Simulation summary

With r²SCAN, we obtain for Ba1 Ge2 In1 Pd1 (space group I4mm, No. 107) a formation enthalpy of -0.57 eV/atom.